DFT results

[r2SCAN+rVV10] polar orthorhombic (Pca21) Hf0.75Zr0.25O2 with Al on 12.5% of the cation sites and compensating vacancies on 3.12% of the O sites, stress-free, one quasi-random Hf21Zr7Al4O62 cell (remark: not checked against measurements; uncertain, as one strain is very soft): K_VRH = 174 GPa, G_H = 85 GPa
[r2SCAN on r2SCAN+rVV10 geometries] 180° domain wall on (100) in ferroelectric orthorhombic Pca2_1 HfO2 with Sc substituted for Hf at the wall, DW type: tetragonal pattern conserved with no polar-layer offset, charge: -1, defect position in nonpolar parent cell: (0, 0, 0), DW area per defect: 51 Å², DW motion: O stays in its cation tetrahedron (remark: not checked against measurements; depends on the cell's width): DW migration barrier, defect-free, same wall area = 0.321 eV